First-principles data

Cu₆AlSn in Pmm2, +3% uniaxial strain along [001] by DFT (PBEsol) → unit-cell edge length a 4.198 Å, unit cell dimension b 5.268 Å, lattice parameter c 4.727 Å, density ρ 8.372 g/cm3, mean distance to the closest neighbouring atom 2.550 Å, shortest Sn–neighbor distance in the first coordination shell 2.634 Å
CdZn₅O₆ in Pmm2, +1.6% biaxial strain in the (001) plane by DFT (PBE) → unit-cell edge length a 3.373 Å, unit cell dimension b 10.21 Å, lattice parameter c 4.579 Å, density ρ 5.635 g/cm3, mean distance to the closest neighbouring atom 2.025 Å, shortest Zn–neighbor distance in the first coordination shell 1.997 Å
RuCoNiAl₆ in P-3m1, +1% biaxial strain in the (0001) plane by DFT (PBEsol) → unit-cell edge length a 4.060 Å, lattice parameter c 19.53 Å, density ρ 4.533 g/cm3, mean distance to the closest neighbouring atom 2.438 Å, shortest Ru–neighbor distance in the first coordination shell 2.486 Å, maximum distance from Ru to its first-shell neighbors 2.539 Å
TiTaMoCo9 in P4mm by DFT (PBEsol) → unit-cell edge length a 3.551 Å, lattice parameter c 10.64 Å, density ρ 10.59 g/cm3, mean distance to the closest neighbouring atom 2.483 Å
PbZrO2Se in P4/mmm, at 15 GPa by DFT (PBE) (remark: doubtful: the cell may not be fully relaxed) → unit-cell edge length a 4.056 Å, lattice parameter c 5.174 Å, density ρ 7.986 g/cm3, mean distance to the closest neighbouring atom 2.307 Å, shortest O–neighbor distance in the first coordination shell 2.028 Å, maximum distance from O to its first-shell neighbors 2.029 Å
Ge₃Si₅C₅Sn₃ in R3m, +4.5% biaxial strain in the (0001) plane by DFT (PBE) → unit-cell edge length a 3.754 Å, lattice parameter c 70.70 Å, density ρ 4.472 g/cm3, mean distance to the closest neighbouring atom 2.129 Å, shortest C–neighbor distance in the first coordination shell 1.896 Å, maximum distance from C to its first-shell neighbors 2.277 Å
Pb₄C₃Ge in P-4m2, +3% biaxial strain in the (001) plane by DFT (PBEsol) → unit-cell edge length a 3.955 Å, lattice parameter c 11.26 Å, density ρ 8.844 g/cm3, mean distance to the closest neighbouring atom 2.386 Å, shortest Ge–neighbor distance in the first coordination shell 2.711 Å, maximum distance from Ge to its first-shell neighbors 2.711 Å
PbTi₂SnO₆ in P4/mmm, at 1.5 GPa by r2SCAN meta-GGA → unit-cell edge length a 3.915 Å, lattice parameter c 7.830 Å, density ρ 7.160 g/cm3, mean distance to the closest neighbouring atom 2.116 Å, shortest O–neighbor distance in the first coordination shell 1.947 Å, maximum distance from O to its first-shell neighbors 1.968 Å
ScAu2 in P6/mmm, at 3 GPa by DFT (PBEsol) → unit-cell edge length a 4.584 Å, lattice parameter c 2.963 Å, density ρ 13.52 g/cm3, mean distance to the closest neighbouring atom 2.752 Å, average distance from the Sc site to its 14 nearest neighbors 3.023 Å
Ga₂TeSe in R3m, -1.5% biaxial strain in the (0001) plane by PBE+D3(BJ) → unit-cell edge length a 3.879 Å, lattice parameter c 24.53 Å, density ρ 5.393 g/cm3, mean distance to the closest neighbouring atom 2.503 Å, shortest Se–neighbor distance in the first coordination shell 2.512 Å, maximum distance from Se to its first-shell neighbors 2.512 Å
Ga₄SeS₃ in P3m1, +1% biaxial strain in the (0001) plane by PBE+D3(BJ) → unit-cell edge length a 3.669 Å, lattice parameter c 15.46 Å, density ρ 4.182 g/cm3, mean distance to the closest neighbouring atom 2.385 Å, shortest S–neighbor distance in the first coordination shell 2.364 Å, maximum distance from S to its first-shell neighbors 2.366 Å
Be2Zn3S3Se2 in R3m by DFT (PBEsol) → unit-cell edge length a 3.720 Å, lattice parameter c 46.01 Å, density ρ 4.231 g/cm3, mean distance to the closest neighbouring atom 2.261 Å, shortest S–neighbor distance in the first coordination shell 2.228 Å, maximum distance from S to its first-shell neighbors 2.319 Å
NaAgBi₂O₆ in R3, at 2 GPa by DFT (PBEsol) → unit-cell edge length a 5.698 Å, lattice parameter c 14.18 Å, density ρ 8.056 g/cm3, mean distance to the closest neighbouring atom 2.138 Å, average distance from the Bi site to its 6 nearest neighbors 2.135 Å
MgFeO₃ in R-3, +1% biaxial strain in the (0001) plane by DFT (PBE) → unit-cell edge length a 5.004 Å, lattice parameter c 13.63 Å, density ρ 4.320 g/cm3, mean distance to the closest neighbouring atom 1.929 Å, shortest Fe–neighbor distance in the first coordination shell 1.902 Å, maximum distance from Fe to its first-shell neighbors 1.902 Å
C14 HfAl₂ in P6₃/mmc, -0.8% biaxial strain in the (0001) plane by DFT (PBEsol) → unit-cell edge length a 5.167 Å, lattice parameter c 8.678 Å, density ρ 7.695 g/cm3, mean distance to the closest neighbouring atom 2.717 Å, shortest Al–neighbor distance in the first coordination shell 2.526 Å, maximum distance from Al to its first-shell neighbors 2.652 Å; vs experiment: unstrained HfAl2 (MgZn2 type (C14), P63/mmc): a = 5.244 Å; unstrained HfAl2 (P63/mmc): density 7.532 g/cm³ (X-ray)
CrTaNbC₃ in Amm2, no spin by DFT (PBEsol) → unit-cell edge length a 4.348 Å, unit cell dimension b 4.354 Å, lattice parameter c 12.97 Å, density ρ 9.789 g/cm3, mean distance to the closest neighbouring atom 2.104 Å
HfV₃Mn₁₂ in Pmm2 by DFT (PBE) → unit-cell edge length a 4.152 Å, unit cell dimension b 10.03 Å, lattice parameter c 4.721 Å
Zn₃STe₂ in Cm by DFT (PBE) → unit-cell edge length a 7.253 Å, unit cell dimension b 12.57 Å, lattice parameter c 7.253 Å, density ρ 5.145 g/cm3, mean distance to the closest neighbouring atom 2.484 Å, cell angle beta (conventional cell) 109.3 deg
Cu2Co2AsSb in P4mm, +1.5% uniaxial strain along [110] by DFT (PBE) → unit-cell edge length a 3.888 Å, lattice parameter c 5.821 Å, density ρ 8.334 g/cm3, mean distance to the closest neighbouring atom 2.478 Å, shortest Cu–neighbor distance in the first coordination shell 2.529 Å, maximum distance from Cu to its first-shell neighbors 2.781 Å
Ni₄GeSi₃ in R3 by DFT (PBEsol) → unit-cell edge length a 6.363 Å, lattice parameter c 7.899 Å, density ρ 7.044 g/cm3, mean distance to the closest neighbouring atom 2.361 Å, shortest Ni–neighbor distance in the first coordination shell 2.342 Å, maximum distance from Ni to its first-shell neighbors 2.844 Å
Ga₄PAsSb₂ in P1, Cm order with 46% unlike pairs by DFT (PBE) → unit-cell edge length a 4.191 Å, unit cell dimension b 7.261 Å, lattice parameter c 7.268 Å, density ρ 5.003 g/cm3, mean distance to the closest neighbouring atom 2.492 Å
Bi₇Sb in R3m by DFT (PBE) → unit-cell edge length a 9.116 Å, lattice parameter c 12.14 Å, density ρ 9.032 g/cm3, mean distance to the closest neighbouring atom 3.063 Å, shortest Bi–neighbor distance in the first coordination shell 3.028 Å, maximum distance from Bi to its first-shell neighbors 3.102 Å
Mg3ZnO4 in R3m, +2% biaxial strain in the (0001) plane by DFT (PBE) → unit-cell edge length a 3.067 Å, lattice parameter c 59.80 Å, density ρ 4.137 g/cm3, mean distance to the closest neighbouring atom 2.154 Å, shortest Zn–neighbor distance in the first coordination shell 2.169 Å, maximum distance from Zn to its first-shell neighbors 2.179 Å
In₆WO₁₂ in R-3 by r2SCAN meta-GGA → unit-cell edge length a 9.536 Å, lattice parameter c 8.973 Å, density ρ 7.506 g/cm3, mean distance to the closest neighbouring atom 2.024 Å, shortest In–neighbor distance in the first coordination shell 2.077 Å, maximum distance from In to its first-shell neighbors 2.296 Å; vs experiment: a = 9.48, c = 8.941 Å (rhombohedral, powder, X-ray diffraction)